Calculated properties

At the r2SCAN-L level, a substitutional Li impurity at the Mg site ($\mathrm{Li_{Mg}}$) (next to 6 Ga and 6 Mg) in hexagonal Mg$_2$Ga (space group P$\bar{6}$2m) (on 1 of 24 sublattice sites) shows a substitution energy of -0.46 eV.
According to r2SCAN+SOC, Al substituting for Ga in PdNiGa (space group P4/nmm) (1 in 8) (remark: doubtful: it includes the strain energy of another functional's geometry) has a substitution energy of -0.41 eV.
According to r2SCAN+SOC, Sn substituting for Zn in wurtzite ZnTe (space group P63mc) (1 in 18) (remark: doubtful: it includes the strain energy of another functional's geometry) has a substitution energy of 1.89 eV.
At the DFT (PBEsol) level, Fe substituting for Ti in LiNbO3-type ZnTiO3 (space group R3c) (1 in 8) (remark: doubtful: two programs disagree under PBEsol) shows a substitution energy of 6.48 eV.
At the hybrid DFT (HSE06) level, a substitutional Re impurity at the Nb site ($\mathrm{Re_{Nb}}$) (5-fold site) in gamma-Nb$_4$N$_3$ (space group I4/mmm) (on 1 of 20 sublattice sites) shows a substitution energy of 2.86 eV.
At the DFT (PBEsol) level, a substitutional Ag impurity at the Cu site ($\mathrm{Ag_{Cu}}$) in orthorhombic cesium copper tribromide (CsCuBr$_3$) (space group C222$_1$) (on 1 of 8 sublattice sites) shows a substitution energy of 0.06 eV.
According to DFT (PBEsol), a substitutional Fe impurity at the Co site ($\mathrm{Fe_{Co}}$) in hexagonal PdCoGe (space group P$\bar{6}$2m) (on 1 of 9 sublattice sites) (remark: not the ground state) has a substitution energy of -0.11 eV.
According to r2SCAN+rVV10, a substitutional Au impurity at the As site ($\mathrm{Au_{As}}$) (6-fold site) in monoclinic arsenic triselenide (As$_2$Se$_3$) (space group C2/m) (on 1 of 12 sublattice sites) has a substitution energy of 0.55 eV.
At the hybrid DFT (HSE06) level, a substitutional Nb impurity at the Cd site ($\mathrm{Nb_{Cd}}$) in stannite-type copper cadmium tin sulfide (on 1 of 4 sublattice sites) (remark: doubtful: it includes the strain energy of another functional's geometry) shows a substitution energy of 1.18 eV.
At the rVV10 level, Ge substituting for Al (site 2 of 3) in CoAl5 (space group P-3m1) (1 in 20) shows a substitution energy of 0.63 eV.
According to AM05, a substitutional Sn impurity at the Al site ($\mathrm{Sn_{Al}}$) (next to 4 Rh and 4 Ru) in tetragonal Ru$_3$RhAl$_4$ (space group P4/mmm) (on 1 of 16 sublattice sites) (remark: doubtful: it includes the strain energy of another functional's geometry) has a substitution energy of 1.45 eV.
At the r2SCAN+D3(BJ) level, Sb substituting for P in Rb2K2HgP2 (space group R-3m) (1 in 8) shows a substitution energy of -0.15 eV.
According to DFT (LDA), Cu substituting for Mn in MoMnFeAl (space group P4mm) (1 in 8) (remark: doubtful: it includes the strain energy of another functional's geometry) has a substitution energy of 0.61 eV.
According to r2SCAN+rVV10, Zr substituting for Nb in NbVF6 (space group Fm-3m) (1 in 4) (remark: not the ground state) has a substitution energy of -4.22 eV.
At the r2SCAN+SOC level, N substituting for C (next to 3 Hf and 3 Ta) in V2HfTa2C5 (space group R3m) (1 in 20) shows a substitution energy of -1.27 eV.
At the DFT (PBEsol) level, a substitutional Se impurity at the Te site ($\mathrm{Se_{Te}}$) (site 2 of 6) in a sheet of Bi$_5$SbS$_3$Te$_6$ (on 1 of 12 sublattice sites) shows a substitution energy of -0.41 eV.
According to hybrid DFT (HSE06), Pb substituting for In (next to 2 As and 2 P) in InGa3P2As2 (space group Pmm2) (1 in 4) (remark: doubtful: it includes the strain energy of another functional's geometry) has a substitution energy of 1.93 eV.
According to DFT (r2SCAN), a substitutional As impurity at the Bi site ($\mathrm{As_{Bi}}$) (8-fold site) in tetragonal CuHf$_2$Bi$_3$ (space group P$\bar{4}$m2) (on 1 of 12 sublattice sites) has a substitution energy of -0.91 eV.
At the hybrid DFT (HSE06) level, a substitutional O impurity at the N site ($\mathrm{O_{N}}$) in trigonal Hf$_3$Zr$_3$C$_4$N$_2$ (space group P$\bar{3}$m1) (on 1 of 6 sublattice sites) shows a substitution energy of -1.68 eV.
At the MACE-MPA-0 (machine-learned potential) level, a substitutional O impurity at the B site ($\mathrm{O_{B}}$) in hexagonal ytterbium diboride (YbB$_2$) (space group P6/mmm) (on 1 of 36 sublattice sites) (remark: doubtful: it relaxed to a cell whose proportions differ from the given one's by over 8%) shows a substitution energy of -2.93 eV.
At the DFT (LDA) level, a substitutional Hg impurity at the In site ($\mathrm{Hg_{In}}$) in cubic InFeF$_3$ (space group Pm$\bar{3}$m) (on 1 of 8 sublattice sites) (remark: doubtful: it includes the strain energy of another functional's geometry) shows a substitution energy of 0.78 eV.
According to PET-OMat-S (machine-learned potential), Ba substituting for Rb in RbLaTl2Br6 (space group R3) (1 in 4) has a substitution energy of -0.95 eV.
According to DFT (r2SCAN), a substitutional As impurity at the Si site ($\mathrm{As_{Si}}$) in orthorhombic antiperovskite Sr$_3$SiO (on 1 of 8 sublattice sites) has a substitution energy of -1.40 eV.
At the DFT (LDA) level, a substitutional Se impurity at the Te site ($\mathrm{Se_{Te}}$) in tetragonal ZrInTe (space group P4/nmm) (on 1 of 8 sublattice sites) (remark: doubtful: it includes the strain energy of another functional's geometry) shows a substitution energy of -0.44 eV.
At the DFT (r2SCAN) level, Cu substituting for Mg in RbMgCl3 (space group Pm-3m) (1 in 7) (remark: doubtful: the run may have ended in a false, metastable or unconverged electronic or spin state) shows a substitution energy of 4.93 eV.
At the DFT (LDA) level, F substituting for O (4-fold site) in KLaTi2O6 (space group C2/m) (1 in 18) (remark: doubtful: it includes the strain energy of another functional's geometry) shows a substitution energy of 0.74 eV.
According to PET-MAD-S 1.6 (machine-learned potential), Ta substituting for Sc (next to 2 In, 2 Mg and 8 Sc) in MgSc6In (space group P4/mmm) (1 in 24) has a substitution energy of 0.85 eV.
According to MS-PBEl, a substitutional Ir impurity at the Ru site ($\mathrm{Ir_{Ru}}$) (site 1 of 2) in tetragonal Ru$_2$CoNiAl$_4$ (space group P4/mmm) (on 1 of 8 sublattice sites) (remark: doubtful: it includes the strain energy of another functional's geometry) has a substitution energy of -0.49 eV.
At the PET-OMat-S (machine-learned potential) level, B substituting for Ge in GeCu2O4 (space group C2/c) (1 in 4) shows a substitution energy of -0.15 eV.
According to MACE-MPA-0+D3(BJ) (machine-learned potential), a substitutional Sb impurity at the Te site ($\mathrm{Sb_{Te}}$) (site 1 of 4) in trigonal In$_8$Te$_4$Se$_3$S (space group P3m1) (on 1 of 12 sublattice sites) has a substitution energy of 0.96 eV.
According to DFT (PBEsol), Br substituting for As in wurtzite GaAs (space group P63mc) (1 in 24) (remark: doubtful) has a substitution energy of 1.43 eV.
According to DFT (r2SCAN), Sr substituting for Ta in Ta2N (space group P-31m) (1 in 18) has a substitution energy of 3.57 eV.